With r2SCAN+rVV10, we obtain for an isolated slab of 6 cation layers cleaved from bulk rutile TiO2 (P42/mnm) along the (110) plane (2×1 cell, bare, doped with 1 Y for Ti and 1 interstitial H per 38 Å² cell, dopants in the second cation layer) (remark: not checked against measurements) a site-averaged yttrium effective coordination number of 5.6, an average nearest-neighbor bond length of Y of 2.174 Å, a mean Bader charge qB of yttrium of 2.23 e, a min. Y–H dist. of 2.53 Å and an average bond vector change in regions remote from the dopants of 0.01 Å.
With r2SCAN+rVV10, we obtain for a freestanding (-111)-oriented monoclinic HfO2 (P21/c) thin film with a thickness of 6 cation layers (with 2 H2O taken up on each face, doped with 2 Y for Hf and 1 O vacancy per 44 Å² cell, dopants in the middle layers) (remark: not checked against measurements) a site-averaged yttrium effective coordination number of 6.35, an average nearest-neighbor bond length of Y of 2.260 Å, a mean Bader charge qB of yttrium of 2.24 e, an Y–Y NN distance of 3.53 Å, a separation of the closest Y–V_O pair of 1.94 Å and an average bond vector change in regions remote from the dopants of 0.04 Å.
With r2SCAN+rVV10, we obtain for a free-standing Hf0.5Zr0.5O2 slab (parent phase: polar orthorhombic Pca21, orientation: (111), cation layers: 6) (polar axis c, Hf and Zr in alternate planes, with 1 × (OH⁻ added on the positive face and H⁺ added on the negative face), doped with 2 Y for Hf and 1 O vacancy per 45 Å² cell, dopants in the middle layers) (remark: not checked against measurements; the doped film is only metastable) a site-averaged yttrium effective coordination number of 7.35, an average nearest-neighbor bond length of Y of 2.322 Å, a mean Bader charge qB of yttrium of 2.25 e, an Y–Y NN distance of 3.69 Å, a separation of the closest Y–V_O pair of 3.48 Å and an average bond vector change in regions remote from the dopants of 0.06 Å.
With r2SCAN+rVV10, we obtain for a free-standing wurtzite (P6_3mc) GaN(0001) slab with 7 cation layers (2×2 cell, with 3 × (OH⁻ added on the positive face and H⁺ added on the negative face), doped with 1 Y for Ga per 35 Å² cell, dopants in the outermost cation layer at the polarization's negative face) (remark: not checked against measurements) a site-averaged yttrium effective coordination number of 3.9, an average nearest-neighbor bond length of Y of 2.146 Å, a mean Bader charge qB of yttrium of 1.99 e and an average bond vector change in regions remote from the dopants of 0.00 Å.